First-principles data

1. Mo3 Nb1 Ta2 (space group I4/mmm), I4/mmm ordered phase, 56% dissimilar pairs: PBEsol density of states within about 0.4 eV of the Fermi level 0.729 states/eV per atom, energy relative to the P4/mmm order 0.615 meV/atom
2. BaGe3Te4 (space group Pm): TASK electron effective mass 0.32 m_e
3. V2MoIr9 (space group P4/mmm): r²SCAN volume 14.0 Å³/atom
4. C54 TiGe2 (space group Fddd), biaxial ε∥ = +1%, (010) plane: r²SCAN+SOC density of states within about 0.2 eV of the Fermi level 0.344 states/eV per atom, energy relative to the unstrained cell 3.510 meV/atom, mean in-plane stress, positive in tension 3.413 GPa
5. Mn2Au5 (space group C2/m), no spin: PBEsol reflectance at 589 nm 66.03 %, extinction coefficient at 589 nm 4.313, extinction coefficient at 193 nm 1.731
6. Li1 S2 Tl1 Zn1 (space group I-4m2): r²SCAN hole mass (harmonic mean over directions) 0.464 m_e, shear modulus (Hill average) 14.39 GPa, Young's modulus (Hill average) 38.42 GPa, elastic constant C11 83.26 GPa, elastic constant C12 19.24 GPa
7. N4 Ru3 Zr1 (space group Cmmm), at 12 GPa: r²SCAN lattice constant a 5.635 Å, lattice constant b 8.643 Å, lattice constant c 3.260 Å, density 9.423 g/cm³, mean distance to the nearest neighbour 2.113 Å, shortest distance from Ru to its first shell of neighbours 2.062 Å
8. Ca4 S5 Zn1 (space group R-3m): r²SCAN computed smallest direct gap 3.245 eV
9. Ge1 Pr1 Ti1 (space group P4/nmm), biaxial ε∥ = +0.8%, (100) plane: r²SCAN largest spin moment on one atom 2.151 μB
10. Ca2 Ga2 O5 (space group Ima2): r²SCAN longest distance from Ca to its first shell of neighbours 2.563 Å
11. Mg2HgZnSe3S (space group Cm): GLLB-SC hole mass (harmonic mean over directions) 0.424 m_e
12. Ba2 Lu1 O6 Ta1 (space group P4/mmm): r²SCAN formation energy -3.40 eV/atom